Mg3ZnIn2 in P4/mmm, (110) surface, 4.4 Å film by r²SCAN => mean nearest-neighbour (NN) spacing 2.883 Å, slab thickness d between the centres of the outermost atoms 2.296 Å, separation of the closest pair of atoms 2.622 Å
tetragonal AlN in No. 136, (110) face, 9.4 Å thin film by HSE06 => mean nearest-neighbour (NN) spacing 1.809 Å, slab thickness d between the centres of the outermost atoms 7.173 Å, separation of the closest pair of atoms 1.727 Å
Nb4Pt in C2/m, (001) surface, 8.2 Å film by r²SCAN => mean nearest-neighbour (NN) spacing 2.686 Å, slab thickness d between the centres of the outermost atoms 7.265 Å, separation of the closest pair of atoms 2.561 Å
monoclinic YZr<sub>5</sub>N<sub>6</sub> in No. 12, (010) face, 4.9 Å thin film by r²SCAN => mean nearest-neighbour (NN) spacing 2.236 Å, slab thickness d between the centres of the outermost atoms 3.179 Å, separation of the closest pair of atoms 2.221 Å
hexagonal Mg<sub>3</sub>Zr<sub>4</sub> in No. 176, (0001) face, 5.0 Å thin film by r²SCAN => mean nearest-neighbour (NN) spacing 2.958 Å, slab thickness d between the centres of the outermost atoms 2.703 Å, separation of the closest pair of atoms 2.833 Å
FeSO4 in Pmn21, (100) surface, 11.9 Å film by HSE06 (remark: not the ground state) => mean nearest-neighbour (NN) spacing 1.563 Å, slab thickness d between the centres of the outermost atoms 11.22 Å, separation of the closest pair of atoms 1.446 Å
tetragonal Sc<sub>3</sub>Cu<sub>2</sub>Al in No. 123, (101) face, 6.1 Å thin film by r²SCAN => mean nearest-neighbour (NN) spacing 2.669 Å, slab thickness d between the centres of the outermost atoms 4.900 Å, separation of the closest pair of atoms 2.597 Å
atokite (Pd<sub>3</sub>Sn), (311) face, 7.2 Å thin film by GGA-PBEsol => mean nearest-neighbour (NN) spacing 2.662 Å, slab thickness d between the centres of the outermost atoms 5.759 Å, separation of the closest pair of atoms 2.639 Å
trigonal Mn<sub>2</sub>Ga<sub>2</sub>Se<sub>5</sub> in No. 164, isolated sheet, 1L by r2SCAN+rVV10 (remark: not the ground state) => mean nearest-neighbour (NN) spacing 2.471 Å, thickness t measured between outermost atomic centres 12.77 Å, a-axis lattice constant 3.863 Å
PtNiAl2 in Fm-3m, (110) surface, 4.2 Å film by r²SCAN => mean nearest-neighbour (NN) spacing 2.533 Å, slab thickness d between the centres of the outermost atoms 2.157 Å, separation of the closest pair of atoms 2.528 Å
monoclinic Zn<sub>5</sub>S<sub>2</sub>SeTe<sub>2</sub> in No. 8, (010) face, 6.0 Å thin film by HSE06 => mean nearest-neighbour (NN) spacing 2.376 Å, slab thickness d between the centres of the outermost atoms 4.675 Å, separation of the closest pair of atoms 2.266 Å
triclinic MoNCl<sub>3</sub> in No. 2, isolated sheet, 2-layer by r2SCAN+rVV10 => mean nearest-neighbour (NN) spacing 2.052 Å, thickness t measured between outermost atomic centres 12.74 Å, avg. interlayer spacing 6.724 Å
cubic Y<sub>6</sub>In<sub>2</sub>C in No. 225, (111) face, 11.2 Å thin film by r²SCAN => mean nearest-neighbour (NN) spacing 2.631 Å, slab thickness d between the centres of the outermost atoms 8.652 Å, separation of the closest pair of atoms 2.376 Å
monoclinic Nb<sub>3</sub>WMo<sub>6</sub> in No. 11, (010) face, 9.0 Å thin film by r²SCAN => mean nearest-neighbour (NN) spacing 2.677 Å, slab thickness d between the centres of the outermost atoms 6.743 Å, separation of the closest pair of atoms 2.621 Å
orthorhombic Ti<sub>3</sub>Pt<sub>2</sub>PdZn<sub>2</sub>Al in No. 38, (010) face, 19.3 Å thin film by r²SCAN => mean nearest-neighbour (NN) spacing 2.621 Å, slab thickness d between the centres of the outermost atoms 17.53 Å, separation of the closest pair of atoms 2.520 Å
tetragonal Mo<sub>4</sub>Cr<sub>3</sub> in No. 139, (100) face, 4.5 Å thin film by r²SCAN => mean nearest-neighbour (NN) spacing 2.390 Å, slab thickness d between the centres of the outermost atoms 2.971 Å, separation of the closest pair of atoms 1.947 Å
hexagonal TaNbInC in No. 187, (11-20) face, 7.9 Å thin film by r²SCAN => mean nearest-neighbour (NN) spacing 2.335 Å, slab thickness d between the centres of the outermost atoms 6.444 Å, separation of the closest pair of atoms 2.062 Å
trigonal MgLaPd<sub>2</sub>Ge<sub>2</sub> in No. 164, (10-10) face, 3.7 Å thin film by r²SCAN => mean nearest-neighbour (NN) spacing 2.578 Å, slab thickness d between the centres of the outermost atoms 2.531 Å, separation of the closest pair of atoms 2.392 Å
monoclinic In<sub>3</sub>BiSe in No. 11, (100) face, 19.5 Å thin film by GGA-PBEsol => mean nearest-neighbour (NN) spacing 2.891 Å, slab thickness d between the centres of the outermost atoms 19.62 Å, separation of the closest pair of atoms 2.689 Å
monoclinic WMoS<sub>4</sub> in No. 7, isolated sheet, 1L by HSE06+D3 => mean nearest-neighbour (NN) spacing 2.387 Å, thickness t measured between outermost atomic centres 3.107 Å, a-axis lattice constant 5.444 Å, lattice parameter b 6.286 Å
cubic AuZnGe in No. 216, (110) face, 4.3 Å thin film by r²SCAN => mean nearest-neighbour (NN) spacing 2.560 Å, slab thickness d between the centres of the outermost atoms 2.236 Å, separation of the closest pair of atoms 2.536 Å
Sc4CoSb in C2/c, (001) surface, 12.6 Å film by r²SCAN => mean nearest-neighbour (NN) spacing 2.611 Å, slab thickness d between the centres of the outermost atoms 11.84 Å, separation of the closest pair of atoms 2.398 Å
rhombohedral ScInSe<sub>2</sub> in No. 166, (11-20) face, 9.6 Å thin film by HSE06 => mean nearest-neighbour (NN) spacing 2.763 Å, slab thickness d between the centres of the outermost atoms 8.123 Å, separation of the closest pair of atoms 2.572 Å
Ta<sub>2</sub>WMn, (100)-oriented film, around 9 Å thick, {110} surface in the parent cubic setting, substitutional Fe on the outermost Mn sites by GGA-PBEsol => mean nearest-neighbour (NN) spacing 2.616 Å, thickness t measured between outermost atomic centres 6.702 Å, d<sub>NN</sub> between a substituted site and the rest of the film 2.490 Å